Formula  Space group  System  Method  Calculated band gap [eV]
MgSbS2I  C2/m  on the lattice of MgSbSe2I  DD-r2SCANH  2.06